Calculated properties

crystal  space group  case  method  remark  result
trigonal Ga3AsSb2  P3m1  Mg-on-Ga substitution (next to 3 As and 1 Sb), 1 out of 12  DFT-PBEsol  -  density of states within about 0.4 eV of the Fermi level 0.146 states/eV per atom
cubic Co3Au  Pm-3m  -  DFT-PBE  -  density of states within about 0.4 eV of the Fermi level 1.040 states/eV per atom; spin polarisation near the Fermi level -73.29 %; largest spin moment on one atom 1.736 μB
D022 TaGa3  -  -  rSCAN  -  density of states within about 0.4 eV of the Fermi level 0.211 states/eV per atom
monoclinic ZrGa3  C2/m  -  DFT-PBE  -  density of states within about 0.4 eV of the Fermi level 0.248 states/eV per atom
WTe2  -  sheet  DFT-PBE  -  density of states within about 0.4 eV of the Fermi level 0.218 states/eV per atom
rhombohedral AuCuSn2  R3  neutral vacant Cu site (site 1 of 3), 24-atom supercell  SCAN  -  density of states within about 0.4 eV of the Fermi level 0.357 states/eV per atom
cubic rubidium hexabromoantimonate(IV)  Fm-3m  -  RPBE  doubtful  density of states within about 0.4 eV of the Fermi level 0.237 states/eV per atom
orthorhombic WTiGe2  Pmm2  Ga-on-Ge substitution (next to 6 Ge, 2 Ti and 4 W), 12.5% Ga substitution  optB88-vdW  -  density of states within about 0.4 eV of the Fermi level 0.497 states/eV per atom
tetragonal MnFe3Ni12  P4/mmm  -  DFT-PBE  -  density of states within about 0.4 eV of the Fermi level 0.773 states/eV per atom; spin polarisation near the Fermi level -42.60 %; largest spin moment on one atom 3.328 μB
orthorhombic MoW2VS8  Pmm2  -  DFT-r2SCAN  -  density of states within about 0.4 eV of the Fermi level 0.217 states/eV per atom
Au  Fm-3m  Ga substituting for Au, 6.25% Ga  PBE+D3(BJ)  doubtful: the k-mesh, or the interpolation on it, may be too coarse  density of states within about 0.4 eV of the Fermi level 0.295 states/eV per atom
monoclinic ordered TiSi0.625Ge0.375  P2/m  -  DFT-r2SCAN  -  density of states within about 0.4 eV of the Fermi level 0.527 states/eV per atom
rhombohedral ZrNb3C4  R-3m  P-on-C substitution (next to 3 Nb and 3 Zr), 6.25% P substitution  rev-vdW-DF2  -  density of states within about 0.4 eV of the Fermi level 0.316 states/eV per atom
BiCu  P63/mmc  -  DFT-r2SCAN  doubtful  density of states within about 0.4 eV of the Fermi level 0.403 states/eV per atom
A15 Nb3Al  Pm-3n  neutral Nb vacancy, 32-atom cell  DFT-PBEsol  -  density of states within about 0.4 eV of the Fermi level 1.131 states/eV per atom
WMoC2  Pmm2  -  DFT-PBEsol  -  density of states within about 0.4 eV of the Fermi level 0.189 states/eV per atom
monoclinic TiPt3SSe7  Pm  neutral vacant Pt site (next to 2 S and 4 Se), 24-atom supercell  r²SCAN+rVV10  -  density of states within about 0.4 eV of the Fermi level 0.319 states/eV per atom
orthorhombic nickel monoboride  Cmcm  Cu-on-Ni substitution, 8.33% Cu substitution  vdW-DF-C09  -  density of states within about 0.4 eV of the Fermi level 0.350 states/eV per atom
orthorhombic Ta4CN3  Fmm2  -  DFT-PBEsol  -  density of states within about 0.4 eV of the Fermi level 0.336 states/eV per atom; energy of mixing from TaC and TaN in the P-6m2 structure -32.48 meV/atom
cubic FePtNi6  Fm-3m  Co-on-Fe substitution, 1 out of 4  DFT-PBEsol  -  density of states within about 0.4 eV of the Fermi level 1.222 states/eV per atom; spin polarisation near the Fermi level -59.81 %; net spin moment of the cell 27.57 μB; largest spin moment on one atom 2.970 μB
hexagonal ReB2  P63/mmc  Se substituting for B, 1 in 16  DFT-r2SCAN  -  density of states within about 0.4 eV of the Fermi level 0.146 states/eV per atom
TaNb3N4  Imm2  Bi substituting for Nb (site 2 of 2), 6.67% Bi  optB88-vdW  -  density of states within about 0.4 eV of the Fermi level 0.207 states/eV per atom
rhombohedral silver iron oxide  R-3m  -  DFT (LDA)  -  density of states within about 0.4 eV of the Fermi level 0.683 states/eV per atom; spin polarisation near the Fermi level -79.20 %; largest spin moment on one atom 1.076 μB
delta-molybdenum mononitride  P6_3mc  neutral vacant Mo site (site 2 of 2), 32-atom supercell  DFT (LDA)  -  density of states within about 0.4 eV of the Fermi level 0.432 states/eV per atom
rhombohedral MgMn4O8  R-3m  -  vdW-DF-C09  -  density of states within about 0.4 eV of the Fermi level 0.380 states/eV per atom; spin polarisation near the Fermi level -94.16 %; largest spin moment on one atom 2.404 μB
rhombohedral TiNiSi4  R-3m  neutral Si-on-Ti antisite defect, 24-atom supercell  DFT-PBEsol  -  density of states within about 0.4 eV of the Fermi level 0.357 states/eV per atom
pyrite-type copper disulphide  -  Cl-on-S substitution, 1 out of 16  DFT-PBEsol  -  density of states within about 0.4 eV of the Fermi level 0.474 states/eV per atom
monoclinic Hf2SSeTe2  Cm  neutral vacant Se site, 36-atom supercell  PBE+D3(BJ)  -  density of states within about 0.4 eV of the Fermi level 0.273 states/eV per atom
trigonal SnSTe  P3m1  -  DFT (LDA)  -  density of states within about 0.4 eV of the Fermi level 0.350 states/eV per atom
monoclinic ordered Hf0.8Ti0.2C  C2/m  Sc-on-Hf substitution (site 2 of 2), 1 out of 12  DFT-PBEsol  -  density of states within about 0.4 eV of the Fermi level 0.172 states/eV per atom
monoclinic HfTi5C3N3  Pm  neutral N-on-C antisite defect (site 2 of 3), 24-atom supercell  DFT-PBEsol  -  density of states within about 0.4 eV of the Fermi level 0.334 states/eV per atom
ZrTiSi2  P21/m  Al substituting for Si (next to 2 Si, 3 Ti and 4 Zr), 25% Al  DFT-r2SCAN  -  density of states within about 0.4 eV of the Fermi level 0.436 states/eV per atom